{"compound": "Li2MgCdBi2", "space_group": "#115", "method": "LDA", "polycrystalline shear modulus in the Voigt-Reuss-Hill approximation [GPa]": 20.83, "Hill Young's modulus E_H [GPa]": 53.09, "second-order elastic constant C11 [GPa]": 69.90, "second-order elastic constant C12 [GPa]": 20.04, "second-order elastic constant C13 [GPa]": 28.18, "second-order elastic constant C33 [GPa]": 60.67}
{"compound": "Ta2PtAl3", "space_group": "#166", "method": "EAM (force field)", "remark": "doubtful: it relaxed to a cell whose proportions differ from the given one's by over 8%", "polycrystalline shear modulus in the Voigt-Reuss-Hill approximation [GPa]": 32.45, "Hill Young's modulus E_H [GPa]": 90.00, "second-order elastic constant C11 [GPa]": 174.0, "second-order elastic constant C12 [GPa]": 115.2, "second-order elastic constant C13 [GPa]": 108.1, "second-order elastic constant C33 [GPa]": 182.6}
{"compound": "SnCu2SbBi2", "space_group": "Cm", "method": "PET-MAD-S 1.6 (machine-learned potential)", "polycrystalline shear modulus in the Voigt-Reuss-Hill approximation [GPa]": 17.12, "Hill Young's modulus E_H [GPa]": 46.91, "Poisson's ratio (Hill)": 0.370, "polycrystalline longitudinal sound velocity [km s⁻¹]": 3.063, "shear sound speed (polycrystalline) [km s⁻¹]": 1.389, "Debye temperature from elastic constants [K]": 160.5}
{"compound": "Rh3Cu2", "space_group": "#166", "method": "PET-OMAD-S (machine-learned potential)", "polycrystalline shear modulus in the Voigt-Reuss-Hill approximation [GPa]": 112.3, "Hill Young's modulus E_H [GPa]": 289.5, "second-order elastic constant C11 [GPa]": 426.4, "second-order elastic constant C12 [GPa]": 150.4, "second-order elastic constant C13 [GPa]": 129.9, "second-order elastic constant C33 [GPa]": 387.2}
{"compound": "Cu2CdGeSe2Te2", "space_group": "#5", "method": "MACE-MPA-0 (machine-learned potential)", "polycrystalline shear modulus in the Voigt-Reuss-Hill approximation [GPa]": 17.15, "Hill Young's modulus E_H [GPa]": 45.73, "Poisson's ratio (Hill)": 0.333, "polycrystalline longitudinal sound velocity [km s⁻¹]": 3.495, "shear sound speed (polycrystalline) [km s⁻¹]": 1.748, "Debye temperature from elastic constants [K]": 195.0}
{"compound": "KRb5Ag2Br4", "space_group": "#12", "method": "PET-MAD-S 1.6 (machine-learned potential)", "polycrystalline shear modulus in the Voigt-Reuss-Hill approximation [GPa]": 5.76, "Hill Young's modulus E_H [GPa]": 14.57, "Poisson's ratio (Hill)": 0.264, "polycrystalline longitudinal sound velocity [km s⁻¹]": 2.342, "shear sound speed (polycrystalline) [km s⁻¹]": 1.326, "Debye temperature from elastic constants [K]": 126.0}
{"compound": "Ga4NP2Sb", "space_group": "#25", "method": "PET-MAD-S 1.6 (machine-learned potential)", "polycrystalline shear modulus in the Voigt-Reuss-Hill approximation [GPa]": 41.18, "Hill Young's modulus E_H [GPa]": 106.2, "Poisson's ratio (Hill)": 0.289, "empirical-model Hv [GPa]": 6.219, "polycrystalline longitudinal sound velocity [km s⁻¹]": 5.231, "shear sound speed (polycrystalline) [km s⁻¹]": 2.849}
{"compound": "CsPdO6Br", "space_group": "#149", "system": "in the unit cell of CsPdO6I", "method": "PBEsol", "polycrystalline shear modulus in the Voigt-Reuss-Hill approximation [GPa]": 23.85, "Hill Young's modulus E_H [GPa]": 59.96, "second-order elastic constant C11 [GPa]": 128.4, "second-order elastic constant C12 [GPa]": 44.77, "second-order elastic constant C13 [GPa]": 9.75}